Computed values

According to r2SCAN, Ag2Au (C2/m) has a DOS(E_F) of 0.26 per eV per atom. According to r2SCAN, α-TiPd has a magnetic moment of 0.0 μB/atom. According to r2SCAN+rVV10, C11H13N3O3 (P2_1) has a VB1–VB2 splitting of 0.00 eV. According to r2SCAN, SrNiCu3 (Cmcm) has a color coordinate L* of 81, a CIELAB a* of 0.00, a b* of 7 and a C* value in CIELAB color space of 7. At the r2SCAN level, LaCoH6 (R-3m) shows an electron effective mass of 0.76 mₑ. At the r2SCAN level, MnBe12 (I4/mmm) shows a manganese electric field gradient (V_zz) of -0.72 ×10²¹ V/m², an EFG asymmetry parameter η at the Mn site of 0.00, a Mn NQCC (absolute value) of 5.72 MHz and a highest Mn NQR frequency of 1.72 MHz. According to r2SCAN, Ti2CrSi6 (C222) has a Ti 3d electron count per atom (filled states) of 3.2, a DOS-weighted average of E − E_F over occupied Ti 3d states of -2.06 eV, a Cr 3d electron count per atom (filled states) of 5.5, a DOS-weighted average of E − E_F over occupied Cr 3d states of -2.04 eV, a Si 3p electron count per atom (filled states) of 2.8 and a DOS-weighted average of E − E_F over occupied Si 3p states of -4.42 eV. At the r2SCAN+rVV10 level, C30H32N2O8 (P-1) shows a mean atomic volume of 9 A^3/atom.